{"formula": "silicon carbodiimide nitride", "sg": "No. 41", "case": "sodium interstitial", "xc": "HSE06 hybrid DFT", "distance between Na and its nearest neighbor N in the +1 charge state [Å]": 2.42}
{"formula": "α-silicon nitride", "case": "sodium-on-silicon substitution, at the 6c position, 4 × N at ⟨d⟩ = 1.74 Å", "xc": "HSE06 hybrid DFT", "remark": "this charge state isn't settled", "distance between Na and its nearest neighbor N in the -3 charge state [Å]": 2.04, "displacement of Na from the lattice site in charge state -3 [Å]": 0.14}
{"formula": "c-boron nitride", "case": "sodium-on-boron substitution", "xc": "HSE06 hybrid DFT", "remark": "this charge state isn't settled", "distance between Na and its nearest neighbor N in the -2 charge state [Å]": 1.88, "displacement of Na from the lattice site in charge state -2 [Å]": 0.00}
{"formula": "tantalum(V) nitride", "sg": "No. 63", "case": "sodium-on-tantalum substitution, at the 4c position, 6 × N at ⟨d⟩ = 2.08 Å", "xc": "r2SCAN meta-GGA", "distance between Na and its nearest neighbor N in the 0 charge state [Å]": 2.19, "displacement of Na from the lattice site in charge state 0 [Å]": 0.11}
{"formula": "Al7BN8", "sg": "Cm", "case": "Na on B's site, an ordered alloy", "xc": "HSE06 hybrid DFT", "distance between Na and its nearest neighbor N in the -2 charge state [Å]": 2.24, "displacement of Na from the lattice site in charge state -2 [Å]": 0.15}
{"formula": "indium nitride", "case": "sodium-on-indium substitution", "xc": "HSE06 hybrid DFT", "distance between Na and its nearest neighbor N in the 0 charge state [Å]": 2.32, "displacement of Na from the lattice site in charge state 0 [Å]": 0.02, "distance between Na and its nearest neighbor N in the -1 charge state [Å]": 2.31, "displacement of Na from the lattice site in charge state -1 [Å]": 0.02}